First-principles data

ordered Hf$_{0.5}$Ti$_{0.5}$B in P4/mmm; r2SCAN; V/N 12.9 A^3/atom
LaOCl in P4/nmm, at a pressure of 4.5 GPa; GW (G0W0@PBEsol); calculated lowest direct bandgap 6.241 eV
InGaAlP3 in P3m1, +0.8% uniaxial strain along [0001]; GW (G0W0@PBE); calculated lowest direct bandgap 1.831 eV
Ir$_2$RhPt in I4/mmm; SevenNet-l3i5 (machine-learned potential); V/N 14.8 A^3/atom